formula; symmetry; functional; remark; result; observed
Fe3V5O12; P1; r²SCAN+U; -; "largest local moment 3.89 μB; saturation magnetization 0.29 T; magnetic energy difference ΔE = E_other − EFM (lowest-energy other order) -125 meV per magnetic atom"; -
UCoSi2; Cmcm; r2SCAN; -; "largest local moment 2.08 μB; saturation magnetization 0.00 T; abs((N_↑ − N_↓)/(N_↑ + N_↓)) at EF 0.0 %; magnetic energy difference ΔE = E_other − EFM (lowest-energy other order) -76 meV per magnetic atom"; -
LiFe2Be3; P63/mmc; PBE; -; "largest local moment 2.08 μB; saturation magnetization 0.81 T; abs((N_↑ − N_↓)/(N_↑ + N_↓)) at EF 2 %; magnetic energy difference ΔE = E_other − EFM (lowest-energy other order) 99 meV per magnetic atom"; -
CsNaCoO3; Cmcm; r²SCAN+U; -; "largest local moment 2.13 μB; saturation magnetization 0.00 T; magnetic energy difference ΔE = E_other − EFM (lowest-energy other order) -28.4 meV per magnetic atom"; -
FeNbI6; P-31m; r²SCAN+U+rVV10; the magnetic order is undecided; "largest local moment 3.64 μB; saturation magnetization 0.00 T; magnetic energy difference ΔE = E_other − EFM (lowest-energy other order) -0.2 meV per magnetic atom"; -
Co2O(PO4); I41/amd; r²SCAN+U; -; "largest local moment 2.59 μB; saturation magnetization 0.00 T; abs((N_↑ − N_↓)/(N_↑ + N_↓)) at EF 0.0 %; magnetic energy difference ΔE = E_other − EFM (lowest-energy other order) -25 meV per magnetic atom"; -
ThMnNiGe2; P42/mmc; r2SCAN; -; "largest local moment 3.44 μB; saturation magnetization 0.48 T; abs((N_↑ − N_↓)/(N_↑ + N_↓)) at EF 27 %; magnetic energy difference ΔE = E_other − EFM (lowest-energy other order) 64.9 meV per magnetic atom"; -
Tl3CoF6; C2/m; r²SCAN+U; -; "largest local moment 3.10 μB; saturation magnetization 0.00 T; magnetic energy difference ΔE = E_other − EFM (lowest-energy other order) -4 meV per magnetic atom"; -
AgCrTe2; R3m; r2SCAN; -; "largest local moment 3.22 μB; saturation magnetization 0.00 T; magnetic energy difference ΔE = E_other − EFM (lowest-energy other order) -5 meV per magnetic atom"; -
AgFe2O4; P-1; r2SCAN; -; "largest local moment 3.83 μB; saturation magnetization 0.00 T; magnetic energy difference ΔE = E_other − EFM (lowest-energy other order) -145 meV per magnetic atom"; -
Rb2FeCl4; I4/mmm; r²SCAN+U; -; "largest local moment 3.59 μB; saturation magnetization 0.00 T; magnetic energy difference ΔE = E_other − EFM (lowest-energy other order) -40 meV per magnetic atom"; -
LiNiF3; Pnma; LDA; -; "largest local moment 1.49 μB; saturation magnetization 0.00 T; magnetic energy difference ΔE = E_other − EFM (lowest-energy other order) -82 meV per magnetic atom"; -
cubic KMnF3; -; r2SCAN; -; "largest local moment 4.19 μB; saturation magnetization 0.00 T; magnetic energy difference ΔE = E_other − EFM (lowest-energy other order) -52 meV per magnetic atom"; ordered moment = 5 μB (perovskite, for Mn)
FeBe3; Pm-3m; r2SCAN; -; "largest local moment 1.85 μB; saturation magnetization 0.59 T; abs((N_↑ − N_↓)/(N_↑ + N_↓)) at EF 57 %; magnetic energy difference ΔE = E_other − EFM (lowest-energy other order) 184 meV per magnetic atom"; -
MnFeNiAs; Cmcm; r2SCAN; the magnetic order is undecided; "largest local moment 3.84 μB; saturation magnetization 0.73 T; abs((N_↑ − N_↓)/(N_↑ + N_↓)) at EF 6 %; magnetic energy difference ΔE = E_other − EFM (lowest-energy other order) -31 meV per magnetic atom"; -
EuO(OH); R3m; r²SCAN+rVV10; the magnetic order is undecided; "largest local moment 5.95 μB; saturation magnetization 1.31 T; magnetic energy difference ΔE = E_other − EFM (lowest-energy other order) 1 meV per magnetic atom"; -
Na2MnTcO4; P2/m; r²SCAN+U; the magnetic order is undecided; "largest local moment 4.16 μB; saturation magnetization 0.00 T; magnetic energy difference ΔE = E_other − EFM (lowest-energy other order) -74 meV per magnetic atom"; -
CaCu5-type LaNi5; -; PBE; -; "largest local moment 0.37 μB; saturation magnetization 0.19 T; abs((N_↑ − N_↓)/(N_↑ + N_↓)) at EF 47 %; magnetic energy difference ΔE = E_other − EFM (lowest-energy other order) 7 meV per magnetic atom"; -
RaMnO2; P21/c; r²SCAN+U; -; "largest local moment 3.86 μB; saturation magnetization 0.00 T; magnetic energy difference ΔE = E_other − EFM (lowest-energy other order) -142.7 meV per magnetic atom"; -
LaNbF7; Pmmn; r²SCAN+rVV10; -; "largest local moment 0.41 μB; saturation magnetization 0.00 T; magnetic energy difference ΔE = E_other − EFM (lowest-energy other order) -14 meV per magnetic atom"; -
Sr2OsSbO6; P21/c; r2SCAN; -; "largest local moment 1.36 μB; saturation magnetization 0.00 T; magnetic energy difference ΔE = E_other − EFM (lowest-energy other order) -43 meV per magnetic atom"; -
V8O7F2; R-3m; r²SCAN+U+rVV10; -; "largest local moment 2.33 μB; saturation magnetization 1.52 T"; -
Y6Fe13Sb; I4/mcm; r2SCAN; the magnetic order is undecided; "largest local moment 2.88 μB; saturation magnetization 0.00 T; abs((N_↑ − N_↓)/(N_↑ + N_↓)) at EF 0.0 %; magnetic energy difference ΔE = E_other − EFM (lowest-energy other order) -1 meV per magnetic atom"; -
Zr3Ti5Mo; P-62m; r2SCAN; -; "largest local moment 0.90 μB; saturation magnetization 0.01 T; abs((N_↑ − N_↓)/(N_↑ + N_↓)) at EF 4 %"; -